Compound, Case, Method, Remark, "log₁₀ k_eff (effective rate per bond in s⁻¹, equilibrium with 1 bar gas, 25 °C)"
"hydrogenated amorphous silicon, with 10% H (modelled as H12Si108)", "reaction Si-H + HF → Si-F + H2 of one molecule with one Si-H bond, at one 1.49 Å bond picked for a low transition state, with the attacked Si bonded to H at 1.49, H at 1.49, Si at 2.30 and Si at 2.30 Å, and the leaving H to Si at 1.49 Å, the 1st of 2 such", transition-state theory on r2SCAN+rVV10, not checked against measurements; a learned potential made the glass; other bonds change too; some cells of the glass have a lower form; may be several orders of magnitude too high; the highest of 2 saddles; no tunnelling or back reaction, -10.0